Crystal; Case; Theory; Remark; Result
dissociation of adsorbed H₂O₂ into 2 adsorbed OH on Ir(111) at a Cp precoverage of 1.9 nm⁻²; cell cross-section 1.61 nm^2; harmonic transition-state theory on RPBE//rev-vdW-DF2; the layer has a lower arrangement that the search missed; log10(k_rev/s⁻¹) at 300 °C, per site at unit coverages -7.7
reaction of adsorbed N₂H₄ with adsorbed F to give adsorbed NH₂NH and adsorbed HF on Ru(0001) pre-covered with 11.8 F atoms per nm²; cell cross-section 1.02 nm^2; harmonic transition-state theory on r2SCAN+rVV10//rev-vdW-DF2; "the same calculation in rev-vdW-DF2 missed its lab check on clean surfaces' barriers; an adsorbed state may be short-lived"; log10(k_rev/s⁻¹) at 300 °C, per site at unit coverages 2.1
reaction cyclo[C(CH3)(NCH3)N(CH3)SiH2]* → SiH2N(C(CH3)(NCH3))(CH3)* on Ni/Si-terminated NiSi(010) (axes b < a < c); -; harmonic transition-state theory on RPBE//rev-vdW-DF2; "the barrier may be far too high, as the path may not begin at the reactant's lowest pose; the path may not begin at the reactant's pose"; log10 kr (s⁻¹) for the reverse reaction at 300 °C 4.1
cleavage of SiH₂Cl₂* into SiHCl₂* and H* on the (100) face of Co/Si-terminated CoSi predosed with 2.6 acac per square nanometre; 1.56 nm² cell, acac: acetylacetonate; harmonic transition-state theory on r2SCAN+rVV10//rev-vdW-DF2; "the same calculation in rev-vdW-DF2 missed its lab check on clean surfaces' barriers; the slab's lower magnetic state isn't used"; log10(k_rev/s⁻¹) at 300 °C, per site at unit coverages 5.4
the reaction Ru(cyclo[CCHCHCHCHCH])* → Ru* + cyclo[CCHCHCHCHCH]* on Al/Ru-terminated RuAl(110); -; harmonic transition-state theory on r2SCAN+rVV10//rev-vdW-DF2; "the same calculation in rev-vdW-DF2 missed its lab check on barriers; the saddle has no imaginary mode on a rigid slab; the slab's lower magnetic state isn't used"; log10(k_rev/s⁻¹) at 300 °C, per site at unit coverages 9.5